compound & space group & functional & ΔEf [eV/atom] \\
\hline
MnV3N4 & Pm-3m & r2SCAN & -1.05 \\